Computed values

monolayer MoS2 supported by a polar CuInP2Se6 monolayer, cells: 2×2 on 1×1, strained to fit: polar layer, polar-layer dipole: from away (initial) to toward MoS2 (final)
functional: optB86b-vdW
remark: not checked against measurements; sensitive to the choice of valence shells
(E_final − E_initial)/A: -1.56 meV/Å²